{"formula": "monoclinic hafnia", "case": "fluorine on the oxygen site, lowest-energy configuration for each charge state", "xc": "DFT-r2SCAN", "remark": "not checked against measurements", "relaxation volume of the defect with charge +1, electron chemical potential at the VBM [Å^3]": -0.3, "defect relaxation volume in charge state +1 at EF = E_CBM [Å^3]": 0.6, "rate of change of the formation energy with equibiaxial tensile strain in (001), charge +1, Fermi level at the top of the valence band [meV/%]": 11, "linear coefficient of E_f(ε) for uniaxial stress in the [100] direction, ε > 0 in tension, charge state +1, εF at the VBM [meV/%]": 30}
{"formula": "θ-tantalum mononitride", "sg": "#187", "case": "defect pair of oxygen on the nitrogen site and a vacant nitrogen site, in the lowest-lying minimum on its diffusion path", "xc": "DFT-PBEsol", "remark": "a rival form or path lies close; not checked against measurements", "V_rel [Å^3]": 0.0}